Calculated properties

According to TPSS, monoclinic MgCd₂ZnSO₃ in Pm, No. 6 (remark: doubtful: it includes the strain energy of another functional's geometry) has a MgCd₂ZnO₄–MgCd₂ZnS₄ mixing energy (Pm endmembers as reference) of -2.408 meV atom⁻¹.